Simulation summary

[HSE06] wurtzite GaN in P63mc, Na on Ga's site, charge +1, 3 unpaired electrons (remark: from a small supercell, whose images affect the defect strongly): on-site force constant of Na (softest direction) = 4.7 eV/Å², on-site force constant of Na (intermediate direction) = 6.2 eV/Å², on-site force constant of Na (stiffest direction) = 6.5 eV/Å²